HfSn2S6 (space group R-3), sheet, 2 layers / PBE / calculated band gap 1.0 eV
MnCoCTe (space group Pmn2₁, no. 31) / SevenNet-l3i5 (machine-learned potential) / bulk modulus K 106 GPa
(0 0 1)-oriented FeB-type MnB surface (space group Pnma, no. 62), 6.2 Å thick layer / PBE / work function Φ 4.8 eV
Pb₄AuRh (space group I422, no. 97) / PET-OMat-S (machine-learned potential) / shear modulus (VRH average) 15.54 GPa / VRH Young's modulus 43.00 GPa / c11 81.53 GPa / c12 55.16 GPa / c13 46.92 GPa / c33 91.08 GPa
ordered BaGe₀.₅Si₀.₅ (space group Amm2, no. 38), V_Ba× (next to 8 Ba, 4 Ge and 3 Si), 28-atom simulation cell, with respect to the elemental phases / PBEsol / formation energy 2.1 eV
Hf₃SSe₂Te₃, free-standing 2D crystal / PBE (remark: doubtful) / density of states within about 0.4 eV of the Fermi energy 0.177 states/eV per atom
karrooite (Ti₂MgO₅), (0 0 1) surface, 15.2 Å thick layer / PBEsol / electron affinity (EA) 4.1 eV
ZrBaO₃ (space group P4/mmm, no. 123), V_O× (site 1 of 2), referenced to the elemental phases, 30 atoms per supercell, biaxial ε_∥ = +1.5% in (001) / WC (remark: doubtful: it includes the strain energy of another functional's geometry) / formation energy 6.8 eV
(1 1 0)-oriented In₂NP surface (space group Pmc2₁, no. 26), 16.6 Å thick layer / PBEsol / valence band maximum below the vacuum level 5.2 eV
(1 1 0)-oriented bcc Fe surface, 9.9 Å thick layer / RPBE / net magnetization 2.3 μB/atom
(1 1 0)-oriented PtMnAs surface (space group F4̄3m, no. 216), 8.4 Å thick layer / PBE / work function Φ 4.5 eV
HfTiO4, (100) film, about 8 Å thick, with Se for the outermost O / HSE06 / calculated min. direct gap 3.949 eV